First-principles data

HISS run on CHf3N3Zr3 (Cm) finished: near-Fermi-level density of states (DOS, window half-width ≈ 0.4 eV) = 0.306 states/eV per atom
HSE06 run on Ta2Ru3In (P4/mmm), neutral In-on-Ru antisite (next to 6 Ru and 8 Ta), 24-atom cell finished: near-Fermi-level density of states (DOS, window half-width ≈ 0.4 eV) = 0.561 states/eV per atom
rVV10 run on PPt2Se15Sn4Ta2 (Pm), middle pair finished: near-Fermi-level density of states (DOS, window half-width ≈ 0.4 eV) = 0.354 states/eV per atom, pair interaction energy (negative = attractive) = -0.171 eV
HSE06 run on Pt2Si (I4/mmm), Nb dopant on a Si site, 1 in 8 finished: near-Fermi-level density of states (DOS, window half-width ≈ 0.4 eV) = 0.226 states/eV per atom
r2SCAN run on HfZn3Ga3 (R-3m), Sn substituting for Ga, 1 in 12 finished: near-Fermi-level density of states (DOS, window half-width ≈ 0.4 eV) = 0.235 states/eV per atom
optB88-vdW run on C3Hf7 (R-3m), Ta dopant on a Hf site (site 4 of 4), 1 in 28 finished: near-Fermi-level density of states (DOS, window half-width ≈ 0.4 eV) = 0.623 states/eV per atom
PBEsol run on Pd5ScSi (P4/mmm), Pb dopant on a Si site, 1 in 4 finished: near-Fermi-level density of states (DOS, window half-width ≈ 0.4 eV) = 0.245 states/eV per atom
HSEsol run on tau4-Al3FeSi2 (Pbcn), Zn dopant on a Fe site, 25% Zn finished: near-Fermi-level density of states (DOS, window half-width ≈ 0.4 eV) = 0.212 states/eV per atom